[EAM (force field)] Ti2W7 [P-3m1]: compression modulus = 238 GPa
[PBEsol] CsTl2BiF6 [R3]: compression modulus = 19 GPa
[PET-OMAD-S (machine-learned potential)] BaPd5 [#191]: compression modulus = 115 GPa
[PET-OMat-S (machine-learned potential)] Y4Co4SiGe3 [#107]: compression modulus = 87 GPa
[PBEsol] LuAlO3 [Imma]: compression modulus = 202 GPa
[PET-MAD-S 1.6+D3(BJ) (machine-learned potential)] ordered P2Se0.75S0.25 [#8]: compression modulus = 28 GPa
[PBEsol] Mg3Nb2O8 [#12]: compression modulus = 113 GPa
[r²SCAN] W2IrPt [#65]: compression modulus = 341 GPa
[PET-OMAD-S (machine-learned potential)] CsCl-type InPd: compression modulus = 126 GPa
[PET-OMat-S (machine-learned potential)] ScRuRhGa [#216]: compression modulus = 161 GPa
[HSE12] antiperovskite Co3CuN: compression modulus = 194 GPa
[r²SCAN] ScPdNiGa [#216]: compression modulus = 144 GPa
[MACE-MPA-0 (machine-learned potential)] TiAg2 [#191]: compression modulus = 88 GPa
[PBEsol] V8Rh [#139]: compression modulus = 215 GPa
[PBEsol] AgBSe2 [C2/c]: compression modulus = 24 GPa
[PBEsol] ordered Sn0.8Ge0.2S [#166]: compression modulus = 63 GPa
[PET-OMat-S (machine-learned potential)] Ta2FeCoPt4 [Cmmm]: compression modulus = 216 GPa
[MACE-MPA-0 (machine-learned potential)] HfRhCuAl [#216]: compression modulus = 154 GPa
[HSE06] NiGe2 [Pnnm]: compression modulus = 122 GPa
[SevenNet-0 (machine-learned potential)] TaAsSe [#57]: compression modulus = 106 GPa
[PBEsol] IrRhSn4 [P4/mmm]: compression modulus = 122 GPa
[LDA] NaInSi [#129]: compression modulus = 38 GPa
[HSE06] TaCoSi [F-43m]: compression modulus = 227 GPa
[PBEsol] Ta3Nb2Ag [#123]: compression modulus = 185 GPa